Relaxed structures from a DFT study of these cases:
- the Ru-O pair (Ru on Co's site and interstitial O) in Co (Fm-3m); 108-site supercell
- Ru on Co's site in Co (Fm-3m); 108-site supercell
- interstitial O in Co (Fm-3m); 108-site supercell

They can include metastable forms, forms that only their symmetry keeps from distorting, and reference structures, such as a clean host or a free molecule. Many lattices were held, and may come from another functional. Learned potentials proposed many of the starting structures, and made any amorphous part.

A supercell with Ru in place of Co (107 Co and 1 Ru atoms, net moment 192.3 μB), relaxed in r2SCAN:
108
Lattice="0 -10.5386 0 -10.5386 0 0 0 0 -10.5386" pbc="T T T"
Co -7.025 -8.782 -8.782
Co -3.513 -8.782 -8.782
Ru 0 -8.782 -8.782
Co -8.752 -6.995 -8.782
Co -5.269 -7.023 -8.782
Co -1.787 -6.995 -8.782
Co -7.017 -5.261 -8.782
Co -3.522 -5.261 -8.782
Co 0 -5.269 -8.782
Co -8.78 -3.513 -8.782
Co -5.269 -3.513 -8.782
Co -1.759 -3.513 -8.782
Co -7.017 -1.765 -8.782
Co -3.522 -1.765 -8.782
Co 0 -1.757 -8.782
Co -8.752 -0.03 -8.782
Co -5.269 -0.002 -8.782
Co -1.787 -0.03 -8.782
Co -8.752 -8.782 -6.995
Co -5.269 -8.782 -7.023
Co -1.787 -8.782 -6.995
Co -7.021 -7.021 -7.021
Co -3.518 -7.021 -7.021
Co 0 -6.995 -6.995
Co -8.777 -5.265 -7.021
Co -5.269 -5.265 -7.022
Co -1.761 -5.265 -7.021
Co -7.022 -3.513 -7.022
Co -3.517 -3.513 -7.022
Co 0 -3.513 -7.023
Co -8.777 -1.761 -7.021
Co -5.269 -1.76 -7.022
Co -1.761 -1.761 -7.021
Co -7.021 -0.005 -7.021
Co -3.518 -0.005 -7.021
Co 0 -0.03 -6.995
Co -7.017 -8.782 -5.261
Co -3.522 -8.782 -5.261
Co 0 -8.782 -5.269
Co -8.777 -7.021 -5.265
Co -5.269 -7.022 -5.265
Co -1.761 -7.021 -5.265
Co -7.023 -5.266 -5.266
Co -3.516 -5.266 -5.266
Co 0 -5.261 -5.261
Co -8.779 -3.513 -5.265
Co -5.269 -3.513 -5.267
Co -1.76 -3.513 -5.265
Co -7.023 -1.759 -5.266
Co -3.516 -1.759 -5.266
Co 0 -1.765 -5.261
Co -8.777 -0.005 -5.265
Co -5.269 -0.003 -5.265
Co -1.761 -0.005 -5.265
Co -8.78 -8.782 -3.513
Co -5.269 -8.782 -3.513
Co -1.759 -8.782 -3.513
Co -7.022 -7.022 -3.513
Co -3.517 -7.022 -3.513
Co 0 -7.023 -3.513
Co -8.779 -5.265 -3.513
Co -5.269 -5.267 -3.513
Co -1.76 -5.265 -3.513
Co -7.023 -3.513 -3.513
Co -3.515 -3.513 -3.513
Co 0 -3.513 -3.513
Co -8.779 -1.76 -3.513
Co -5.269 -1.759 -3.513
Co -1.76 -1.76 -3.513
Co -7.022 -0.003 -3.513
Co -3.517 -0.003 -3.513
Co 0 -0.002 -3.513
Co -7.017 -8.782 -1.765
Co -3.522 -8.782 -1.765
Co 0 -8.782 -1.757
Co -8.777 -7.021 -1.761
Co -5.269 -7.022 -1.76
Co -1.761 -7.021 -1.761
Co -7.023 -5.266 -1.759
Co -3.516 -5.266 -1.759
Co 0 -5.261 -1.765
Co -8.779 -3.513 -1.76
Co -5.269 -3.513 -1.759
Co -1.76 -3.513 -1.76
Co -7.023 -1.759 -1.759
Co -3.516 -1.759 -1.759
Co 0 -1.765 -1.765
Co -8.777 -0.005 -1.761
Co -5.269 -0.003 -1.76
Co -1.761 -0.005 -1.761
Co -8.752 -8.782 -0.03
Co -5.269 -8.782 -0.002
Co -1.787 -8.782 -0.03
Co -7.021 -7.021 -0.005
Co -3.518 -7.021 -0.005
Co 0 -6.995 -0.03
Co -8.777 -5.265 -0.005
Co -5.269 -5.265 -0.003
Co -1.761 -5.265 -0.005
Co -7.022 -3.513 -0.003
Co -3.517 -3.513 -0.003
Co 0 -3.513 -0.002
Co -8.777 -1.761 -0.005
Co -5.269 -1.76 -0.003
Co -1.761 -1.761 -0.005
Co -7.021 -0.005 -0.005
Co -3.518 -0.005 -0.005
Co 0 -0.03 -0.03

A supercell with Ru in place of Co and interstitial O (107 Co, 1 O and 1 Ru atoms, net moment 192.2 μB), relaxed in r2SCAN:
109
Lattice="0 -10.5386 0 -10.5386 0 0 0 0 -10.5386" pbc="T T T"
Ru 0 -8.782 -8.937
Co -7.01 -8.782 -8.804
Co -3.529 -8.782 -8.804
Co -8.737 -6.98 -8.808
Co -5.269 -7.016 -8.79
Co -1.802 -6.98 -8.808
Co -7.012 -5.255 -8.789
Co -3.527 -5.255 -8.789
Co 0 -5.253 -8.804
Co -8.772 -3.513 -8.79
Co -5.269 -3.513 -8.787
Co -1.767 -3.513 -8.79
Co -7.012 -1.771 -8.789
Co -3.527 -1.771 -8.789
Co 0 -1.772 -8.804
Co -8.737 -0.046 -8.808
Co -5.269 -0.01 -8.79
Co -1.802 -0.046 -8.808
Co -8.604 -8.782 -7.018
Co -5.269 -8.782 -7.027
Co -1.935 -8.782 -7.018
Co -7.006 -7.002 -7.024
Co -3.532 -7.002 -7.024
Co 0 -6.847 -7.018
Co -8.759 -5.25 -7.024
Co -5.269 -5.256 -7.023
Co -1.78 -5.25 -7.024
Co -7.012 -3.513 -7.023
Co -3.526 -3.513 -7.023
Co 0 -3.513 -7.027
Co -8.759 -1.776 -7.024
Co -5.269 -1.77 -7.023
Co -1.78 -1.776 -7.024
Co 0 -0.178 -7.018
Co -7.006 -0.024 -7.024
Co -3.532 -0.024 -7.024
O 0 -8.782 -6.912
Co -5.269 -7.017 -5.26
Co -7.018 -5.262 -5.263
Co -3.521 -5.262 -5.263
Co -8.773 -3.513 -5.26
Co -5.269 -3.513 -5.264
Co -1.766 -3.513 -5.26
Co -7.018 -1.764 -5.263
Co -3.521 -1.764 -5.263
Co -5.269 -0.009 -5.26
Co -7.007 -8.782 -5.246
Co -3.532 -8.782 -5.246
Co -8.758 -7.002 -5.241
Co -1.781 -7.002 -5.241
Co 0 -5.251 -5.246
Co 0 -1.775 -5.246
Co -8.758 -0.024 -5.241
Co -1.781 -0.024 -5.241
Co 0 -8.782 -5.031
Co -8.748 -8.782 -3.484
Co -5.269 -8.782 -3.507
Co -1.79 -8.782 -3.484
Co -7.014 -7.016 -3.507
Co -3.524 -7.016 -3.507
Co 0 -6.992 -3.484
Co -8.772 -5.258 -3.507
Co -5.269 -5.261 -3.512
Co -1.766 -5.258 -3.507
Co -7.018 -3.513 -3.512
Co -3.521 -3.513 -3.512
Co 0 -3.513 -3.507
Co -8.772 -1.768 -3.507
Co -5.269 -1.764 -3.512
Co -1.766 -1.768 -3.507
Co -7.014 -0.01 -3.507
Co -3.524 -0.01 -3.507
Co 0 -0.034 -3.484
Co -6.996 -8.782 -1.766
Co -3.543 -8.782 -1.766
Co 0 -8.782 -1.754
Co -8.765 -7.009 -1.76
Co -5.269 -7.011 -1.763
Co -1.773 -7.009 -1.76
Co -7.016 -5.26 -1.761
Co -3.522 -5.26 -1.761
Co 0 -5.24 -1.766
Co -8.768 -3.513 -1.763
Co -5.269 -3.513 -1.762
Co -1.771 -3.513 -1.763
Co -7.016 -1.766 -1.761
Co -3.522 -1.766 -1.761
Co 0 -1.786 -1.766
Co -8.765 -0.017 -1.76
Co -5.269 -0.014 -1.763
Co -1.773 -0.017 -1.76
Co -8.727 -8.782 -0.057
Co -1.812 -8.782 -0.057
Co 0 -6.97 -0.057
Co 0 -0.055 -0.057
Co -5.269 -8.782 -0.014
Co -7.012 -7.013 -0.013
Co -3.527 -7.013 -0.013
Co -8.77 -5.255 -0.013
Co -5.269 -5.26 -0.007
Co -1.769 -5.255 -0.013
Co -7.016 -3.513 -0.007
Co -3.523 -3.513 -0.007
Co 0 -3.513 -0.014
Co -8.77 -1.77 -0.013
Co -5.269 -1.766 -0.007
Co -1.769 -1.77 -0.013
Co -7.012 -0.013 -0.013
Co -3.527 -0.013 -0.013

A supercell with Ru in place of Co and interstitial O (107 Co, 1 O and 1 Ru atoms, net moment 192.5 μB), relaxed in r2SCAN:
109
Lattice="0 -10.5386 0 -10.5386 0 0 0 0 -10.5386" pbc="T T T"
Co -8.747 -6.991 -8.959
Co -7.002 -8.804 -8.804
Co -3.511 -8.789 -8.789
Ru -0.022 -8.804 -8.804
Co -5.252 -7.023 -8.804
Co -1.8 -6.992 -8.799
Co -3.522 -5.253 -8.792
Co -6.995 -5.239 -8.806
Co -0.022 -5.245 -8.804
Co -8.78 -3.496 -8.804
Co -5.263 -3.506 -8.79
Co -1.766 -3.505 -8.79
Co -7.009 -1.765 -8.792
Co -3.522 -1.765 -8.792
Co -0.007 -1.754 -8.789
Co -8.749 -0.043 -8.799
Co -5.261 -0.009 -8.79
Co -1.792 -0.036 -8.786
Co -8.747 -8.959 -6.991
Co -5.252 -8.804 -7.023
Co -1.8 -8.799 -6.992
O -8.786 -7.03 -7.03
Co -6.858 -7.024 -7.024
Co -3.518 -7.021 -7.021
Co -0.177 -6.991 -6.991
Co -5.253 -5.246 -7.023
Co -1.785 -5.239 -7.021
Co -8.781 -5.101 -7.024
Co -7.002 -3.496 -7.023
Co -3.518 -3.5 -7.024
Co -0.021 -3.496 -7.023
Co -8.777 -1.761 -7.021
Co -5.256 -1.761 -7.024
Co -1.773 -1.76 -7.023
Co -6.996 -0.028 -7.021
Co -3.516 -0.016 -7.023
Co -0.017 -0.043 -6.992
Co -3.522 -8.792 -5.253
Co -3.518 -5.258 -5.258
Co -5.263 -3.507 -5.262
Co -1.768 -3.506 -5.259
Co -7.014 -1.762 -5.258
Co -3.516 -1.76 -5.26
Co -0.01 -1.765 -5.253
Co -5.262 -0.012 -5.259
Co -1.769 -0.012 -5.259
Co -6.995 -8.806 -5.239
Co -0.022 -8.804 -5.245
Co -5.253 -7.023 -5.246
Co -1.785 -7.021 -5.239
Co -7.003 -5.247 -5.247
Co -0.024 -5.239 -5.239
Co -8.78 -3.496 -5.246
Co -8.777 -0.028 -5.239
Co -8.781 -7.024 -5.101
Co -8.78 -8.804 -3.496
Co -5.263 -8.79 -3.506
Co -1.766 -8.79 -3.505
Co -7.002 -7.023 -3.496
Co -3.518 -7.024 -3.5
Co -0.021 -7.023 -3.496
Co -5.263 -5.262 -3.507
Co -1.768 -5.259 -3.506
Co -8.78 -5.246 -3.496
Co -7.018 -3.507 -3.507
Co -3.517 -3.509 -3.509
Co -0.008 -3.506 -3.506
Co -8.78 -1.761 -3.5
Co -5.265 -1.761 -3.509
Co -1.766 -1.761 -3.508
Co -7.016 -0.012 -3.506
Co -3.517 -0.01 -3.508
Co -0.008 -0.009 -3.505
Co -7.009 -8.792 -1.765
Co -3.522 -8.792 -1.765
Co -0.007 -8.789 -1.754
Co -8.777 -7.021 -1.761
Co -5.256 -7.024 -1.761
Co -1.773 -7.023 -1.76
Co -7.014 -5.258 -1.762
Co -3.516 -5.26 -1.76
Co -0.01 -5.253 -1.765
Co -8.78 -3.5 -1.761
Co -5.265 -3.509 -1.761
Co -1.766 -3.508 -1.761
Co -7.016 -1.76 -1.76
Co -3.516 -1.759 -1.759
Co -0.01 -1.765 -1.765
Co -8.779 -0.016 -1.76
Co -5.264 -0.01 -1.761
Co -1.766 -0.01 -1.76
Co -8.749 -8.799 -0.043
Co -5.261 -8.79 -0.009
Co -1.792 -8.786 -0.036
Co -6.996 -7.021 -0.028
Co -3.516 -7.023 -0.016
Co -0.017 -6.992 -0.043
Co -5.262 -5.259 -0.012
Co -1.769 -5.259 -0.012
Co -8.777 -5.239 -0.028
Co -7.016 -3.506 -0.012
Co -3.517 -3.508 -0.01
Co -0.008 -3.505 -0.009
Co -8.779 -1.76 -0.016
Co -5.264 -1.761 -0.01
Co -1.766 -1.76 -0.01
Co -7.016 -0.012 -0.012
Co -3.516 -0.01 -0.01
Co -0.004 -0.036 -0.036

A supercell with Ru in place of Co and interstitial O (107 Co, 1 O and 1 Ru atoms, net moment 192.6 μB), relaxed in r2SCAN:
109
Lattice="0 -10.5386 0 -10.5386 0 0 0 0 -10.5386" pbc="T T T"
Co -3.509 -8.782 -8.957
Ru -10.518 -8.782 -8.806
Co -7.047 -8.782 -8.806
Co -8.752 -6.985 -8.791
Co -5.292 -7.002 -8.805
Co -1.763 -6.974 -8.806
Co -10.532 -5.263 -8.788
Co -7.024 -5.253 -8.788
Co -3.52 -5.245 -8.802
Co -8.78 -3.513 -8.791
Co -5.277 -3.513 -8.789
Co -1.75 -3.513 -8.791
Co -10.532 -1.762 -8.788
Co -7.024 -1.772 -8.788
Co -3.52 -1.781 -8.802
Co -1.763 -0.052 -8.806
Co -8.752 -0.04 -8.791
Co -5.292 -0.024 -8.805
Co -8.75 -8.782 -6.991
Co -5.452 -8.782 -7.022
O -3.536 -8.782 -7.033
Co -1.618 -8.782 -6.978
Co -10.524 -6.982 -6.995
Co -7.042 -6.998 -7.02
Co -3.515 -6.854 -7.023
Co -8.78 -5.254 -7.021
Co -5.29 -5.249 -7.022
Co -1.74 -5.247 -7.02
Co -10.527 -3.513 -7.024
Co -7.035 -3.513 -7.022
Co -3.517 -3.513 -7.022
Co -8.78 -1.772 -7.021
Co -5.29 -1.777 -7.022
Co -1.74 -1.779 -7.02
Co -3.515 -0.171 -7.023
Co -10.524 -0.044 -6.995
Co -7.042 -0.028 -7.02
Co -8.778 -7.012 -5.256
Co -10.532 -5.254 -5.255
Co -7.03 -5.26 -5.261
Co -8.779 -3.513 -5.257
Co -5.278 -3.513 -5.26
Co -1.751 -3.513 -5.257
Co -10.532 -1.772 -5.255
Co -7.03 -1.766 -5.261
Co -8.778 -0.014 -5.256
Co -10.518 -8.782 -5.241
Co -7.037 -8.782 -5.236
Co -5.292 -7.002 -5.245
Co -1.737 -6.997 -5.239
Co -3.516 -5.25 -5.246
Co -3.516 -1.776 -5.246
Co -5.292 -0.024 -5.245
Co -1.737 -0.029 -5.239
Co -3.513 -8.782 -5.102
Co -8.779 -8.782 -3.498
Co -5.288 -8.782 -3.498
Co -1.738 -8.782 -3.494
Co -10.531 -7.015 -3.504
Co -7.028 -7.015 -3.506
Co -3.517 -7.003 -3.496
Co -8.778 -5.259 -3.508
Co -5.275 -5.26 -3.507
Co -1.754 -5.257 -3.506
Co -10.533 -3.513 -3.509
Co -7.027 -3.513 -3.509
Co -3.516 -3.513 -3.502
Co -8.778 -1.766 -3.508
Co -5.275 -1.765 -3.507
Co -1.754 -1.769 -3.506
Co -10.531 -0.01 -3.504
Co -7.028 -0.01 -3.506
Co -3.517 -0.023 -3.496
Co -10.526 -8.782 -1.756
Co -7.026 -8.782 -1.768
Co -3.522 -8.782 -1.763
Co -8.776 -7.011 -1.762
Co -5.277 -7.014 -1.761
Co -1.753 -7.011 -1.761
Co -10.533 -5.254 -1.765
Co -7.026 -5.261 -1.76
Co -3.516 -5.255 -1.76
Co -8.777 -3.513 -1.761
Co -5.277 -3.513 -1.76
Co -1.752 -3.513 -1.761
Co -10.533 -1.771 -1.765
Co -7.026 -1.765 -1.76
Co -3.516 -1.771 -1.76
Co -8.776 -0.014 -1.762
Co -5.277 -0.011 -1.761
Co -1.753 -0.015 -1.761
Co -8.748 -8.782 -0.05
Co -1.764 -8.782 -0.053
Co -5.292 -8.782 -0.019
Co -10.531 -6.987 -0.039
Co -7.028 -7.014 -0.013
Co -3.517 -7 -0.023
Co -8.776 -5.259 -0.011
Co -5.275 -5.258 -0.009
Co -1.755 -5.257 -0.013
Co -10.533 -3.513 -0.007
Co -7.026 -3.513 -0.009
Co -3.517 -3.513 -0.015
Co -8.776 -1.767 -0.011
Co -5.275 -1.768 -0.009
Co -1.755 -1.768 -0.013
Co -10.531 -0.039 -0.039
Co -7.028 -0.012 -0.013
Co -3.517 -0.026 -0.023

A supercell with Ru in place of Co and interstitial O (107 Co, 1 O and 1 Ru atoms, net moment 192.3 μB), relaxed in r2SCAN:
109
Lattice="0 -10.5386 0 -10.5386 0 0 0 0 -10.5386" pbc="T T T"
Co -8.562 -7.161 -8.967
Co -0.163 -5.097 -8.945
Co -6.979 -8.831 -8.788
Co -3.517 -8.788 -8.785
Ru -0.013 -8.791 -8.795
Co -5.274 -7.028 -8.787
Co -1.811 -7.009 -8.801
Co -3.521 -5.257 -8.786
Co -6.995 -5.244 -8.8
Co -8.764 -3.487 -8.8
Co -5.265 -3.506 -8.786
Co -1.802 -3.469 -8.786
Co -7.009 -1.759 -8.786
Co -3.532 -1.754 -8.786
Co -0.004 -1.753 -8.786
Co -8.745 -0.03 -8.785
Co -5.256 -0.015 -8.785
Co -1.792 -0.031 -8.785
O -9.667 -6.183 -7.91
Co -8.739 -8.811 -6.982
Co -5.264 -8.791 -7.017
Co -1.825 -8.822 -6.984
Co -6.998 -7.041 -7.005
Co -3.517 -7.024 -7.018
Co -5.273 -5.263 -7.021
Co -1.79 -5.247 -7.005
Co -6.985 -3.476 -7.019
Co -3.523 -3.506 -7.017
Co -0.018 -3.487 -7.007
Co -8.773 -1.761 -7.017
Co -5.259 -1.751 -7.015
Co -1.77 -1.755 -7.014
Co -7.013 -0.011 -7.013
Co -3.529 -0.018 -7.015
Co -0.003 -0.03 -6.989
Co -8.628 -5.112 -6.871
Co -0.184 -7.161 -6.806
Co -7.011 -8.788 -5.255
Co -5.265 -7.028 -5.259
Co -3.524 -5.259 -5.26
Co -5.263 -3.504 -5.258
Co -1.766 -3.506 -5.259
Co -7.013 -1.752 -5.256
Co -3.519 -1.759 -5.258
Co -0.004 -1.759 -5.253
Co -8.77 -0.011 -5.256
Co -5.267 -0.007 -5.257
Co -1.773 -0.016 -5.251
Co -3.532 -8.795 -5.248
Co -0.006 -8.831 -5.223
Co -8.761 -7.041 -5.241
Co -1.822 -7.026 -5.208
Co -6.988 -5.264 -5.231
Co -0.018 -5.244 -5.239
Co -8.775 -3.476 -5.229
Co -8.773 -8.791 -3.508
Co -5.267 -8.789 -3.511
Co -1.769 -8.795 -3.501
Co -7.015 -7.028 -3.509
Co -3.532 -7.027 -3.499
Co -0.005 -7.028 -3.518
Co -8.777 -5.263 -3.516
Co -5.261 -5.261 -3.504
Co -1.768 -5.257 -3.508
Co -7.014 -3.504 -3.507
Co -3.519 -3.506 -3.511
Co -0.004 -3.506 -3.508
Co -8.771 -1.751 -3.503
Co -5.266 -1.758 -3.509
Co -1.766 -1.759 -3.509
Co -7.013 -0.007 -3.511
Co -3.52 -0.007 -3.507
Co -0.003 -0.015 -3.5
Co -7.004 -8.795 -1.776
Co -3.523 -8.789 -1.767
Co -0.003 -8.788 -1.76
Co -8.775 -7.024 -1.76
Co -5.256 -7.027 -1.776
Co -1.769 -7.024 -1.767
Co -7.016 -5.259 -1.768
Co -3.527 -5.259 -1.77
Co -0.004 -5.257 -1.765
Co -8.773 -3.506 -1.767
Co -5.267 -3.506 -1.762
Co -1.77 -3.501 -1.769
Co -7.015 -1.759 -1.762
Co -3.517 -1.756 -1.761
Co -0.004 -1.754 -1.776
Co -8.771 -0.018 -1.772
Co -5.264 -0.007 -1.763
Co -1.765 -0.007 -1.762
Co -8.741 -8.822 -0.069
Co -6.965 -7.026 -0.065
Co -0.019 -7.009 -0.055
Co -5.257 -8.795 -0.013
Co -1.796 -8.786 -0.04
Co -3.524 -7.024 -0.013
Co -5.264 -5.257 -0.012
Co -1.801 -5.257 -0.045
Co -8.761 -5.247 -0.034
Co -7.015 -3.506 -0.009
Co -3.526 -3.501 -0.014
Co -0.003 -3.469 -0.046
Co -8.77 -1.755 -0.013
Co -5.265 -1.759 -0.01
Co -1.771 -1.752 -0.014
Co -7.007 -0.016 -0.017
Co -3.518 -0.007 -0.009
Co -0.003 -0.031 -0.036
